Simulation summary

Ba1 F5 Fe1 in P21/c | r²SCAN+U | upper limit of the phonon spectrum: 584 cm⁻¹ | maximum ωLO(Γ): 583 cm⁻¹ | ⟨ωph⟩: 249 cm⁻¹ | Debye characteristic temperature from the first moment of the phonon spectrum: 477 K | largest frequency gap in the phonon band structure: 29 cm⁻¹ | zero-point energy (ZPE): 46.3 meV/atom
platinum(IV) sulfide in Fd-3m | r²SCAN | hull distance: 0.0 meV/atom | cohesion energy: 4.31 eV per atom | crystallographic density Dx: 6.89 g/cm3 | SOC-corrected formation energy: -0.453 eV per atom [measured: PtS2 (P-3m1): cohesive energy = 4.25 eV per atom (heats of formation), formation enthalpy = -0.3759 eV/atom; PtS2 (hexagonal, P-3m1): density = 7.66 g/cm³ (powder)]
orthorhombic ZnSiN2 in Pna21 | r²SCAN (remark: signs depend on the cell's orientation) | Pockels tensor component r13 (electronic part): 0.17 pm/V | Pockels tensor component r42 (electronic part): 0.39 pm/V | Pockels tensor component r23 (electronic part): 0.40 pm/V | Pockels tensor component r51 (electronic part): 0.17 pm/V | Pockels tensor component r33 (electronic part): -0.42 pm/V
Ag1 S4 Sn1 Ti1 in Imma | r²SCAN (remark: has imaginary modes; may be too low, without LO-TO splitting) | upper limit of the phonon spectrum: 359 cm⁻¹